DFT results

| formula | symmetry | case | method | remark | result |
|---|---|---|---|---|---|
| (110) WMoSi2 surface | P4mm, no. 99 | 6.7 Å thin film | r2SCAN | doubtful | density of states within about 0.2 eV of the Fermi energy 0.536 states/eV per atom |
| NiCu | - | (001) film, about 12 Å thick | PBEsol | - | density of states within about 0.2 eV of the Fermi energy 1.347 states/eV per atom; spin polarization P close to the Fermi level -59.03 %; maximum atom-resolved spin moment 0.430 μ_B |